Computed values

compound, space group, theory, reflectivity (450 nm) [%], reflectivity (550 nm) [%], reflectivity (633 nm) [%], reflectivity (650 nm) [%]
ScW, P4/nmm, DFT-r2SCAN, 51, 49, 54, 55
SrAg₉Sn₂, R3̄m, DFT-r2SCAN, 57, 74, 77, 77
Sr₇Sn₃N₂, Cmmm, DFT-r2SCAN, 38, 39, 37, 37
CoPdAl₂, P4/mmm, DFT-r2SCAN, 36, 34, 37, 39